1. beta-Ga2O3 in #12, Fe interstitial, charge state +3, 5 unpaired electrons: DFT (PBEsol) (remark: rough, as a distortion around the defect is nearly unstable) stretching force constant between Fe and O (the 2 nearest O) 13.1 eV/Å², stretching force constant between Fe and O (the 3rd nearest O) 7.5 eV/Å², stretching force constant between Fe and O (the 4th nearest O) 2.0 eV/Å², stretching force constant between Fe and O (the 5th to 6th nearest O) -0.5 eV/Å²